Computed values

## Ni2PdGe4 (R-3m, No. 166)
PBEsol results
N(E) within ~0.4 eV of E_F: 0.355 states/eV per atom

## VZr2CN2 (P3m1, No. 156), neutral point defect Va_N (next to 6 Zr), simulation box of 24 atoms
OFR2 results
remark: doubtful: the cells may be in different spin or electronic states, so their differences needn't come from the stated change
N(E) within ~0.4 eV of E_F: 0.402 states/eV per atom

## NbVC (C2/m), neutral C vacancy (next to 4 Nb and 2 V), 36-atom cell
r2SCAN+SOC results
N(E) within ~0.4 eV of E_F: 0.611 states/eV per atom

## Al4GaAg3La2 (P-4m2, No. 115), point defect Pb_Ga, 1 out of 4
r2SCAN+SOC results
N(E) within ~0.4 eV of E_F: 0.417 states/eV per atom

## NiMg5 (P-62m, No. 189), point defect Ca_Mg (next to 10 Mg and 2 Ni), 1 out of 30
r2SCAN+rVV10 results
N(E) within ~0.4 eV of E_F: 0.426 states/eV per atom

## Ag5F6 (C2/m), neutral Ag vacancy (site 2 of 3), 33-atom cell
SOGGA results
N(E) within ~0.4 eV of E_F: 0.488 states/eV per atom

## Ni4CuIn (F-43m)
rSCAN results
remark: not the ground state; doubtful
N(E) within ~0.4 eV of E_F: 0.929 states/eV per atom

## Pd5YMgP2 (P4/mmm, No. 123)
LDA results
N(E) within ~0.4 eV of E_F: 0.281 states/eV per atom

## NiY2Ge3 (P6/mmm, No. 191), point defect Pt_Ni, 1 out of 4
PBEsol results
N(E) within ~0.4 eV of E_F: 0.377 states/eV per atom

## Ru2SrGeAs (I4mm, No. 107), point defect Fe_Ru, 1 out of 10
r2SCAN+rVV10 results
N(E) within ~0.4 eV of E_F: 0.505 states/eV per atom

## TiSnNbS6 (Cm), Bi substituting for Sn, 16.7% Bi
r2SCAN+D3(BJ)+SOC results
N(E) within ~0.4 eV of E_F: 0.311 states/eV per atom

## ZnSrF5 (C2/c, No. 15), point defect La_Sr, 1 out of 4
r2SCAN+D4+SOC results
remark: doubtful: the average over energy may be far from the value at the Fermi level itself, and can even change the other way
N(E) within ~0.4 eV of E_F: 0.490 states/eV per atom

## AgLa4Mg3 (P4/mmm, No. 123), neutral point defect N_i, simulation box of 32 atoms
HSE06 results
N(E) within ~0.4 eV of E_F: 0.744 states/eV per atom

## RhMoNbTa (F-43m, No. 216)
r2SCAN+D3(BJ) results
N(E) within ~0.4 eV of E_F: 0.844 states/eV per atom

## Ni2RhIr (I-4m2, No. 119), point defect Pd_Rh, 1 out of 9
r2SCAN+SOC results
N(E) within ~0.4 eV of E_F: 1.290 states/eV per atom

## MnPd2Sn (Fm-3m), Ge substituting for Sn, 1 in 8
PBEsol results
N(E) within ~0.4 eV of E_F: 0.481 states/eV per atom
spin polarization around the Fermi energy: -20.55 %
total spin magnetic moment of the cell: 32.79 μ_B
maximum spin magnetic moment on a single atom: 3.975 μ_B